DFT results

compound	system	functional	remark	activation energy for diffusion along [-101] (including any defect formation energy) [eV]	activation energy for diffusion along [1-21] (including any defect formation energy) [eV]	change in diffusion activation energy from bulk to boundary (direction of lowest activation energy) [eV]	effective boundary activation energy with segregation, Q_gb + E_seg, minus the bulk activation energy (lowest-Q direction) [eV]
tin diffusion along the coincidence-site-lattice interface between copper (111) and nitrogen-terminated TiN(111)	4:3 heterointerface supercell, azimuthal angle 30°, misfit strain of -2.4% and -2.4% accommodated in TiN	DFT-r2SCAN	this method missed its lab check; an idealized interface	1.14	1.14	-0.54	-0.58